DFT results

Ti$_{5}$Sn$_{2}$N$_{3}$ in R$\bar{3}$m, carbon dissolved at low concentration by r²SCAN => E$_{sol}$(C_N) -1.88 eV, solution energy of C on the N site at saturation -0.12 eV, misfit volume of substitutional carbon on the nitrogen sublattice 1.2 Å³
eta-Ta$_{2}$N$_{3}$ in Pnma, carbon dissolved at low concentration by r²SCAN => E$_{sol}$(C_N) 1.30 eV, solution energy of C on the N site at saturation 1.30 eV, misfit volume of substitutional carbon on the nitrogen sublattice 1.3 Å³
ordered Hf$_{0.5}$Ti$_{0.5}$N in P4/mmm, carbon dissolved at low concentration by r²SCAN => E$_{sol}$(C_N) -1.51 eV, solution energy of C on the N site at saturation 0.01 eV, misfit volume of substitutional carbon on the nitrogen sublattice 1.5 Å³
rock-salt MnN in Fm-3m, dilute C solute by r²SCAN => E$_{sol}$(C_N) 1.07 eV, solution energy of C on the N site at saturation 1.07 eV, misfit volume of substitutional carbon on the nitrogen sublattice -1.1 Å³
Hf$_{4}$Zr$_{3}$N$_{8}$ in C2/m, carbon dissolved at low concentration by DFT-LDA => E$_{sol}$(C_N) 1.55 eV, solution energy of C on the N site at saturation 1.55 eV, misfit volume of substitutional carbon on the nitrogen sublattice 2.5 Å³